We ran r²SCAN+rVV10 on a neutral copper-site vacancy in cubic Cu3TaTe4 (P-43m) and found that its net magnetic moment of the vacancy supercell relative to the pristine supercell is 0.00 μB.

We ran r²SCAN on a neutral oxygen-site vacancy in rhombohedral LiZnVO4 (R3) and found that its net magnetic moment of the vacancy supercell relative to the pristine supercell is 0.00 μB.

We ran r²SCAN on a neutral scandium-site vacancy in tetragonal Sc9Co4Ga2Ge (P4/mmm) and found that its net magnetic moment of the vacancy supercell relative to the pristine supercell is -2.99 μB.

When a neutral oxygen-site vacancy in monoclinic Sr6MgFe2WO14 (C2) is calculated with r²SCAN+U, the net magnetic moment of the vacancy supercell relative to the pristine supercell is 2 μB.

We ran r²SCAN on a neutral oxygen-site vacancy in rhombohedral Ag21Cu3Si7BO32 (R3) and found that its net magnetic moment of the vacancy supercell relative to the pristine supercell is -2.05 μB.

We ran r²SCAN on a neutral Sr vacancy in Sr23SiO24 (Pm) and found that its net magnetic moment of the vacancy supercell relative to the pristine supercell is 0.00 μB.

We ran r²SCAN on a neutral iron-site vacancy in rhombohedral MnFe4NiAl4 (R3m) and found that its net magnetic moment of the vacancy supercell relative to the pristine supercell is -1.94 μB.

When a neutral oxygen-site vacancy in rhombohedral BaAg3ZnTa3O12 (R-3) is calculated with r²SCAN, the net magnetic moment of the vacancy supercell relative to the pristine supercell is -2.05 μB.

When a neutral oxygen-site vacancy in rhombohedral CuSc7O12 (R-3) is calculated with r²SCAN, the net magnetic moment of the vacancy supercell relative to the pristine supercell is -2 μB.

When a neutral Se vacancy in NaCa3AlAs2Se2 (P2/m) is calculated with r²SCAN+rVV10, the net magnetic moment of the vacancy supercell relative to the pristine supercell is 0.00 μB.

When a neutral oxygen-site vacancy in double perovskite Sr2CaMoO6 is calculated with r²SCAN (remark: unsure), the net magnetic moment of the vacancy supercell relative to the pristine supercell is 0.00 μB.

We ran r²SCAN on a neutral Fe vacancy in WFePt2 (Pmmn) and found that its net magnetic moment of the vacancy supercell relative to the pristine supercell is -2.72 μB.

When a neutral Te vacancy in Ba2Mg2Sb2Te (R-3m) is calculated with r²SCAN+rVV10, the net magnetic moment of the vacancy supercell relative to the pristine supercell is 0.97 μB.

When a neutral copper-site vacancy in orthorhombic CuVS3 (Pnma) is calculated with r²SCAN, the net magnetic moment of the vacancy supercell relative to the pristine supercell is 0.00 μB.

When a neutral oxygen-site vacancy in perovskite CaNbO3 is calculated with r²SCAN, the net magnetic moment of the vacancy supercell relative to the pristine supercell is 2.16 μB.

We ran r²SCAN on a neutral O vacancy in Ag2CrO4 (Pnma) and found that its net magnetic moment of the vacancy supercell relative to the pristine supercell is 0.00 μB.